Simulation summary

With HSE06, we obtain for Au₂O(SeO₃)₂ [Pba2, no. 32] a calculated bandgap of 3.00 eV.

Calculations on Y₄Rh₂Pd [R3̄m, no. 166] with r²SCAN yield a calculated bandgap of 0.00 eV.